DFT results

Formula & Space group & Functional & Remark & Net moment [μB per atom] \\
\hline
TiCuSn & P63mc & r2SCAN+rVV10 & the magnetic order is undecided & 0.00 \\
Sr$_{3}$Lu$_{4}$O$_{9}$ & R32 & r2SCAN & - & 0.00 \\
ZnTe & F-43m & r2SCAN+rVV10 & - & 0.00 \\
MgCdSi2As4 & I-4 & r2SCAN+rVV10 & - & 0.00 \\
Y$_{4}$Ir$_{3}$Ge & Pmm2 & r2SCAN & - & 0.00 \\
silver tungsten sulfide (Ag$_{2}$WS$_{4}$) & I$\bar{4}$2m & vdW-DF-cx & - & 0.00 \\
orthorhombic ordered Ba₀.₅Ca₀.₅O & Pnma & r2SCAN & - & 0.00 \\
Li$_{3}$Cu$_{2}$Zn$_{4}$ & P$\bar{3}$m1 & r2SCAN & - & 0.00 \\
15R-zinc sulphide & - & r2SCAN+rVV10 & - & 0.00 \\
gadolinium tritelluride (GdTe$_{3}$) & Cmcm & r2SCAN & - & 0.00 \\
RaSr$_{3}$Zr$_{4}$O$_{12}$ & I4mm & r2SCANh & - & 0.00 \\
defect chalcopyrite HgGa2S4 & I-4 & r2SCANh & - & 0.00 \\